First-principles data

1. amorphous Ta2O5 with 4.7 OH per nm², Al atom (in CH3Al; bonded to C, and to 3 O of the surface) of the adsorbed product of the step O-H* + O-AlMe2* → (O)2AlMe* + CH4 (earlier: AlMe3 monomer binds at O-H and loses Me as CH4), coverage 0.79 per nm²: r²SCAN+rVV10 (remark: one small patch, and a learned potential made the glass; the surface is metastable, as it has a lower form; the product may have lower forms) bond distance R(Al–C) 1.94 Å, shortest Al–O bond length to the surface 1.75 Å, longest Al–O(surf) bond length 1.89 Å, vertical position with respect to the top non-H surface atom prior to adsorption -1.3 Å
2. bare NiSi(010), in the setting Pnma, whose b is the shortest axis, Al atom (bonded to 2 C, and to Si of the surface) of intact adsorbed AlHMe2, coverage 0.89 per nm²: r²SCAN+rVV10 (remark: the thin slab distorts; the surface is metastable, as it has a lower form; partly dissociated, with a bond stretched by over 18%; at best metastable, as a reacted form is lower) bond distance R(Al–C) 1.96 Å, length of the Al-Si bond to the substrate 2.49 Å, vertical position with respect to the top non-H surface atom prior to adsorption 2.3 Å